DFT results

Within DFT-r2SCAN, TiAgLiF₆ [P321] is found to have an average volume per atom of 13.1 Å³/atom.

Within DFT-r2SCAN, WNb₃ [Fm3̄m] is found to have a ΔHf of -0.02 eV atom⁻¹.